corundum-type Ti2O3; r2SCAN; formation enthalpy -3.16 eV atom⁻¹; vs experimental value: formation enthalpy -1520 kJ/mol (298 K)
Ca2PdO4 (Pbam); r2SCAN; formation enthalpy -2.14 eV atom⁻¹